Within r2SCAN with HSE06 band edges, a V₃Ge contact on zinc oxide (0001) (remark: this method failed its lab check) is found to have an electron barrier of 0.00 eV and a hole barrier of 2.50 eV.